PBEsol on r2SCAN+rVV10 geometries gives an unsupported 8-cation-layer (011) slab cleaved from ferroelectric o-HfO2 (Pca21) (37 Å² surface cell with 1 O chemisorbed on each side in a peroxide configuration, polar along [001]) (remark: not checked against measurements) an E(parent bulk) − E(monoclinic P21/c bulk) of 60.0 meV per cation.